Calculated properties

crystal & symmetry & system & theory & remark & result \\
\hline
amorphous Na2Si2O5 & - & reaction Na-O + NH3 → Na-NH2 + H-O of one molecule with one Na-O bond, at one 2.33 Å bond picked as typical, with the attacked Na bonded to 5 O, and the leaving O to 1 Si and 3 Na at angles of 94°, 101° and 113° to the bond, with the molecule beside it, before it reacts & r2SCAN+rVV10 & a learned potential made the glass; other bonds change too & QTAIM charge of the attacked Na center 0.87 e; Bader effective charge of the departing O atom -1.61 e; q_Bader(N of the molecule) -1.34 e; net Bader charge on the transferring H 0.43 e \\
alpha-quartz SiO₂ & - & vacancy–aluminum defect pair (v_O–Al_Si), M_tot = 0 μ_B at q = +1, M_tot = 1 μ_B at q = 0, metastable state at q = 0 & DD-r2SCAN & one charge is never the lowest (negative U) & total mass-weighted distortion ΔQ (+1/0) 4.13 amu^½ Å; ΔR_max between charge states +1 and 0 0.64 angstrom \\
monoclinic HfO₂ & P2₁/c, monoclinic & tantalum–strontium defect pair (Ta_Hf–Sr_Hf), in the q = -1 charge state & r²SCAN & - & Q_O (Bader, single atom at r = 3.2 Å from the defect centre) -1.33 e; Q_O (Bader, single atom at r = 3.3 Å from the defect centre) -1.35 e; Q_O (Bader, single atom at r = 3.4 Å from the defect centre) -1.33 e; Q_O (Bader, single atom at r = 3.6 Å from the defect centre) -1.34 e; Q_Hf (Bader, single atom at r = 3.7 Å from the defect centre) 2.62 e; Q_O (Bader, single atom at r = 3.8 Å from the defect centre) -1.33 e \\
scission of surface-bound Hf(NH)Br into surface-bound HfBr and NH on the Hf/N termination of HfN(100) & - & - & RPBE//rev-vdW-DF2 & - & reaction barrier measured from the adsorbed reactant 2.72 eV \\
single Br atom on free-standing graphene with a divacancy whose 4 edge carbons are substituted by O & - & - & RPBE-D3(0) on r2SCAN+rVV10 geometries & barely checked against measurements & binding energy E_b at the lowest-energy site (with respect to the isolated atom, positive for binding) 1.33 eV; E(adsorbed) − E(sheet) − ½E(Br₂), deepest site -0.22 eV; ΔE vs a pristine-sheet adatom (deepest site) -0.53 eV \\
Ta4 cluster adsorbed on clean ZrN(100) & - & no reaction with the surface & RPBE & the same calculation in r2SCAN+rVV10 missed its lab check; the program warned about an electronic state & energy of the heaped or upright form relative to the flat-lying form 2.29 eV \\
hydroxylated monoclinic ZrO₂(001) with 7.5 bridging OH/nm² & - & reaction O-H* + Ta(NtBu)(NEt2)3 → O-Ta(NtBu)(NEt2)2* + HNEt2 (first ligand exchange), periodic surface cell, 1.07 nm² & ωB97M-V//r2SCAN+rVV10 & not checked against measurements & adsorption energy before reaction (negative if bound) -1.76 eV; reaction energy ΔE, separated reactants → separated products -1.00 eV; reaction energy at the most stable site found, from separated reactants to separated products -2.84 eV; pre-desorption reaction energy, from separated reactants to adsorbed products -2.09 eV; energy required to desorb the gaseous product 1.09 eV \\
gas-phase dissociative ionization e⁻ + CrCp(NH2) → Cr(NH2) + Cp⁺ + 2 e⁻ & - & - & B2GP-PLYP-D3(BJ)//ωB97X-D3(BJ) & not checked against measurements & 0 K thermochemical threshold energy 11.79 eV \\
NH₂- and H-passivated Si(100)-2×1 (one of each per dimer, NH₂ lining one side of the row and H the other) & - & Si atom (in H2ISi; bonded to 2 H and I, and to N of the surface) of reacted SiH2I2 (split into H2ISi (on N) and I (with no bond to the surface)), surface coverage 0.85 nm⁻² & HSE06 ΔSCF on r2SCAN+rVV10 geometries & its lab check passed, but had no case like this; other products may be lower & Si 2p3/2 core ionization energy (relative to the vacuum level of the surface with no adsorbate, calibrated using one experimental peak) 106.44 eV; XPS chemical shift of Si 2p3/2 from the substrate component 3.08 eV \\
gaseous HfH2Cl & - & name: chlorodihydridohafnium & binary-encounter-Bethe (BEB) theory on G0W0 levels//ωB97X-D3(BJ) & not checked against measurements & peak electron-impact total ionization cross section (TICS) 9.57 Å²; incident electron energy at maximum ionization cross section 62 eV \\
a single W adatom on Pt(111) under 3% of biaxial tension & - & - & GGA-PBEsol & the adatom is metastable, as it's lower once it enters or rearranges the surface & ΔE for adatom–surface atom exchange -1.746 eV \\
bare Ru(0001) & - & band of the C-H stretch of CH2 bonded to C and two Ru (the higher in wavenumber of 2 such; 2 modes per cell) at the reacting site after the step Et* → CH2=CH2* + H* (earlier: Et is adsorbed alone), 1.0 nm² cell & rev-vdW-DF2 & not checked against measurements; the product may have lower forms & absolute IR intensity A per cell (E-field perpendicular to the surface) 0.4 km/mol \\
β-Ga2O3 & C2/m & Be on Ga's site next to interstitial H, in its lowest form at each charge & HSE & not checked against measurements & hydrostatic strain-induced shift in formation energy for charge state q = 0 at ΔV/V = -1.5% -109 meV; hydrostatic strain-induced shift in formation energy for charge state q = 0 at ΔV/V = +1.5% 102 meV; formation energy at -2% (001) biaxial strain relative to the unstrained crystal, q = 0 -237 meV; formation energy at +2% (001) biaxial strain relative to the unstrained crystal, q = 0 219 meV; formation energy relative to the unstrained crystal at -1% strain under [100] uniaxial stress, defect charge 0 -2 meV; formation energy relative to the unstrained crystal at +1% strain under [100] uniaxial stress, defect charge 0 2 meV \\
A-La₂O₃ & - & substitutional silicon impurity at the lanthanum site, charge -1, Cs symmetry, local vibrational mode: the 2nd highest of 2 & r²SCAN & its lab check passed, but had no case like this; the structure may be metastable in r2SCAN & isotopic shift Δν in the harmonic approximation (³⁰Si relative to ²⁸Si at the Si atom of the defect) -8.8 cm-1; harmonic isotopic shift on replacing ¹⁶O with ¹⁸O at a site 1.73 Å from the defect's Si -19.4 cm-1 \\
Rh(111) surface carrying 8.0 adsorbed fluorine atoms per nm², with no termination before adsorption & - & removal of one surface atom as RhF(g), 0.75 nm^2 surface supercell & rev-vdW-DF2//r2SCAN+rVV10 & not checked against measurements; an upper bound; r2SCAN+rVV10's magnetism here may be an artefact & E_removal (easiest site found, any ligands from the surface) 5.81 eV \\
gaseous Pd(OH)(Me-amd)⁻ & - & doublet, anion of: (N,N'-dimethylacetamidinato)(hydroxo)palladium & ωB97X-D3(BJ) & - & q_Hirshfeld(Pd) 0.35 e; Hirshfeld charge of the hydroxo ligand -0.60 e; summed Hirshfeld atomic charges of the N,N'-dimethylacetamidinato ligand -0.75 e; Hirshfeld spin population ρ_spin(Pd) 0.85; Hirshfeld spin density on the hydroxide ligand 0.06; Hirshfeld spin population on the N,N'-dimethylacetamidinato ligand 0.09 \\
the gas-phase dissociative ionization e⁻ + Se(NHMe)(NEtMe) → Se(NHMe) + NEtMe⁺ (rearranged) + 2 e⁻ & - & - & PBE0-D3(BJ)//ωB97X-D3(BJ) & not checked against measurements & 0 K thermochemical threshold energy 7.02 eV \\
O interstitial near SiO₂ on polar-face 4H-SiC & - & 0.7 Å into the amorphous SiO2 from interface 1, the Si face, (0001), of 4H-SiC against SiO2, bonded to 1 C + 1 Si at charge +2, bonded to 1 Si at charge -2 & HSE & one site in one model & net spin moment, q = -2 0.00 Bohr magnetons; shortest bond length of the O atom, to Si, charge state -2 1.555 angstrom; net atomic charge on the O atom from IAO population analysis, charge state -2 -1.00 e \\
amorphous indium-gallium oxide (1:5 In:Ga) & - & O atom (bonded to 3 Ga; 2.56 Å from the defect) at interstitial H (charge -1; as H on metal; nearest metals Ga at 1.5 Å, Ga at 3.0 Å, Ga at 3.0 Å, Ga at 3.2 Å and Ga at 3.3 Å) & HSE06 on r2SCAN geometries & such values missed their lab check; a learned potential made the glass; usually not the lowest form at this charge & electric quadrupole coupling constant C_Q of the O-17 nucleus 5.64 MHz \\
oxygen vacancy with incorporated nitrogen near the interface between amorphous Al₂O₃ and the amorphous InGaZnO₄ beneath it & - & 1.5 Å into the a-InGaZnO₄ from interface 1 & r²SCAN & one site in one model; the glass itself may hold the carrier; the defect moves or rebonds away from this site; the same calculation in HSE06 missed its lab check & +4/+1 trap level above the valence band edge of amorphous InGaZnO₄ 1.01 eV \\
Pd(111) surface, no adsorbates or surface termination groups & - & reaction WCl5 → WCl4* + Cl* (dissociative adsorption), periodic surface cell, 1.05 nm² & rev-vdW-DF2//r2SCAN+rVV10 & r2SCAN+rVV10 missed its lab check on barriers; its electronic state is in doubt & E_a from the adsorbed state 0.12 eV; E_TS relative to separated reactants -2.91 eV; reverse reaction barrier 0.04 eV \\
orthorhombic Pmc2₁ MgZnO₂ with Sb at 1.3×10²¹ cm⁻³ on 6.25% of Zn sites & - & chemically ordered alloy, neutral supercell dopants, host r2SCAN lattice constants, m site symmetry, SOC neglected & r²SCAN & the same calculation in HSE06 missed its lab check; another form is close in energy, and other methods may prefer it & Burstein–Moss shift of the undoped host at the same electron concentration in the rigid-band approximation 1.109 eV; optical effective mass of the undoped host in the rigid-band approximation at the same electron concentration 0.506 m_0; unscreened ħω_p (undoped host, rigid bands, same electron concentration) 1.90 eV \\
NbBr₅* → NbBr₄* + Br* on Si-terminated NbSi₂(101̄2) with 13.7 Si/nm² preadsorbed & - & cell cross-section 1.53 nm^2 & rev-vdW-DF2 & this method missed its lab check on clean surfaces' barriers; the surface itself rearranges; the layer has a lower arrangement that the search missed; the barrier may be too high, as the path starts above the reactants' lowest state & reaction barrier measured from the adsorbed reactant 0.63 eV \\
Ti(N(CH₃)₂)Cl₂ surface species on the Si/Ti-terminated (0001) facet of Ti₅Si₃ & - & - & rev-vdW-DF2 & the program warned about an electronic state & q_Bader(ads) -0.47 e; Δφ on adsorption at 1.44 nm² per adsorbate -0.21 eV; highest harmonic vibrational frequency of the adsorbate 3017 cm-1 \\